First-principles data

Hf<sub>2</sub>Ti<sub>3</sub>Ge<sub>4</sub> [P2<sub>1</sub>/c]; r2SCAN; calculated VBM–CBM gap: 0.00 eV
Co<sub>6</sub>Ge<sub>2</sub>B [Amm2]; r2SCAN; calculated VBM–CBM gap: 0.00 eV